Computed values

crystal & system & theory & remark & In 3d5/2 core-electron binding energy (CEBE) from the adsorbate-free substrate's vacuum level on a scale anchored to one measured line [eV] \\
\hline
bare amorphous InGaZnO4 substrate & surface In atom (bonded to 3 O; 0.9 Å below the adsorbate-free surface's top heavy atom) beside reacted AlMe2Cl (split into CH3AlCl (on O) and CH3 (on O)), surface coverage 0.86 nm⁻² & r2SCAN ΔSCF on r2SCAN+rVV10 geometries & its lab check passed, but had no case like this; one small patch, and a learned potential made the glass; its calibration, in a metal, may not carry over; other products may be lower & 450.95 \\